W₄SeTe₇ (P3m1, #156) by rev-vdW-DF2 => hole effective mass (harmonic mean over directions) 1.348 m_0
AlGaAs₂ (P3m1, #156) by AM05 => lowest optical phonon frequency at Γ (imaginary shown as negative) 63.84 cm^-1
NiCoSi (F4̄3m, #216), on the lattice of PtNiSi by DFT-LDA => magnetic moment per atom 0.45 μ_B/atom
In2AsSb (P-4m2) by SCAN => cell volume per atom 31.2 Å³ per atom